First-principles data

Compound & Space group & Case & Method & Result \\
\hline
rhombohedral Mo1 S1 Te1 & No. 160 & biaxially strained by +1.5% in the (0001) plane & PBE+rVV10L & calculated direct band gap 1.267 eV \\
MgZnSnO4 & Imma & +2.4% biaxial strain in the (001) plane, other dimensions held & GGA-PBEsol & calculated band gap E$_{g}$ 0.77 eV \\